Ba4InN2 (001) in C2/m, monoclinic was studied in r2SCAN+rVV10 (remark: perhaps lowered by a distortion), where its surface energy equals 0.4 J/m². Ca7CuO32W8 in P-4, tetragonal was studied in r2SCAN+U+rVV10, where its formation energy equals -2.6 eV per atom. NbRe2Ta2W4 (001) in I4/mmm, tetragonal was studied in DFT (r2SCAN), where its work function equals 2.7 eV. Ga5LaPb in P4/nmm, tetragonal was studied in DFT (PBEsol), where its volume equals 22 Å³ per atom.